Calculated properties

Task: estimate the PBEsol+DMFT result for a Mn substitutional on Ir in orthorhombic lanthanum iridium germanide La₂IrGe₃ (Fmmm) (1-in-4 replacement).
Answer: largest local d moment surviving at long times in the paramagnet 3.360 Bohr magnetons and max. d-shell μ_inst 3.529 Bohr magnetons

Task: estimate the PBEsol+DMFT result for Au substituting for Co (site 1 of 6) in Co11Cu3 (P-6m2) (9.09% Au).
Answer: largest local d moment surviving at long times in the paramagnet 1.084 Bohr magnetons and max. d-shell μ_inst 1.692 Bohr magnetons